Indium incorporated on the palladium sublattice (13-fold site) in tetragonal Pd4Rh2La2B (P4/mmm, #123) (site fraction 1/16) was studied in r²SCAN, where its density of states within about 0.4 eV of the Fermi level equals 0.125 states/eV per atom.
Within r²SCAN, neutral scandium on the tin site in tetragonal SnSc2Mg (P4/mmm, #123) (32-atom host supercell) is found to have a density of states within about 0.4 eV of the Fermi level of 0.958 states/eV per atom.
Within HSE, a neutral vacancy on the zinc sublattice (site 2 of 3) in tetragonal Al3Zn4AgY2 (P-4m2, #115) (30-atom host supercell) is found to have a density of states within about 0.4 eV of the Fermi level of 0.372 states/eV per atom.
Within r2SCAN+SOC, a neutral vacancy on the zinc sublattice in tetragonal AlZnCu2Se4 (I-42m, #121) (32-atom host supercell) is found to have a density of states within about 0.4 eV of the Fermi level of 0.577 states/eV per atom.
orthorhombic Sn5AlZr10 (Amm2, #38) (dopants on mutually distant sites) was studied in HSEsol, where its density of states within about 0.4 eV of the Fermi level equals 0.437 states/eV per atom.
A neutral vacancy on the silicon sublattice in monoclinic Cr2Y2CSi2 (C2/m, #12) (28-atom host supercell) was studied in GGA-PBEsol, where its density of states within about 0.4 eV of the Fermi level equals 0.624 states/eV per atom.
Within r2SCAN+SOC, Ca substituting for Ba (16-fold site) in Ba5Al6 (P-6m2) (1 in 15) is found to have a density of states within about 0.4 eV of the Fermi level of 0.638 states/eV per atom.
Titanium incorporated on the cobalt sublattice in tetragonal Co2B (I4/mcm, #140) (site fraction 1/16) was studied in GGA-PBEsol, where its density of states within about 0.4 eV of the Fermi level equals 0.987 states/eV per atom, its spin polarisation near the Fermi level equals -38.63 %, its net spin moment of the cell equals 11.07 μB and its largest spin moment on one atom equals 1.308 μB.